DFT results

With PBEsol, we obtain for a (001) slab of intermetallic Hf2Pd2Au (Cmcm, #63) (9.7 Å thick film) a surface energy γ of 1.70 J/m².
Calculations on Al substituting for Zn in ZnSiN2 (I-42d) (1 in 8) with r2SCAN yield an energy of substitution of 0.51 eV.
Calculations on a substitutional arsenic impurity at the silicon site in lanthanum aluminum silicide La2AlSi (Pmc21, #26) (1 in every 8 substituted) with GAM (remark: doubtful: it includes the strain energy of another functional's geometry) yield an energy of substitution of -0.96 eV.
With HSE06, we obtain for the (101) surface of ThCl4 (I41/a) (11.5 Å film) a VBM depth below vacuum of 9.19 eV.
With PBEsol, we obtain for a substitutional platinum impurity at the iridium site in A15 Nb3Ir (with 12.5% platinum) a mean density of states in a window of roughly ±0.4 eV centred on EF of 0.793 states/eV per atom.
Calculations on a substitutional bismuth impurity at the germanium site (5-fold site) in barium platinum germanide BaPtGe3 (I4mm, #107) (1 in every 15 substituted) with r2SCAN yield an energy of substitution of 0.38 eV.
With LDA, we obtain for a substitutional bromine impurity at the oxygen site (site 1 of 3) in a sheet of AsO2 (1 in every 16 substituted) (remark: doubtful) a CBM depth below vacuum of 6.04 eV.
Calculations on Hg2Zn3Se3STe (Pm, #6) with PBEsol yield a volume of 25.4 Å³/atom.